Calculated properties

crystal, symmetry, system, theory, remark, calculated direct band gap [eV]
tetragonal ordered Hg0.6Zn0.4Te, I-4m2, uniaxially strained by -1.2% along [001], B3PW91, "doubtful: the k-mesh, or the interpolation on it, may be too coarse", 0.881